Simulation summary

At the GW (G0W0@PBE) level, Mg3ZnO4 (Pm-3m) shows a calculated smallest direct gap of 5.159 eV.